DFT results

- In(101) deposited on Si-terminated FeSi-type CoSi(111): r2SCAN+rVV10 interface separation energy 2.21 J/m², work of adhesion W$_{ad}$ (at most 2γ_metal) 1.03 J/m², Young–Dupré contact angle 0 degrees, interfacial distance 1.50 Å
- Zn(0001) deposited on FeB-type TiSi(210): r2SCAN+rVV10 interface separation energy 1.99 J/m², Young–Dupré contact angle 0 degrees, interfacial distance 1.83 Å
- tetragonal W$_{2}$B(001) grown on cubic SrPd$_{2}$(100): r2SCAN+rVV10 work of separation per unit area 3.44 J/m², shortest nearest-neighbor distance across the interface 2.58 Å, junction contact potential 1.31 eV
- R-3m RbNdSe2(0001) on I41/a CaMoO4(112): r2SCAN+rVV10 work of separation per unit area 0.26 J/m², shortest nearest-neighbor distance across the interface 2.69 Å, interface dipole barrier -1.79 eV